Simulation summary

Crystal, Symmetry, Functional, Result
AgScTe2, P-4m2, PET-OMAD-S (machine-learned potential), formation energy -0.58 eV/atom
ordered Hf0.5Ti0.5NiW, Imm2, HSE03, density of states within about 0.2 eV of the Fermi level 0.683 states/eV per atom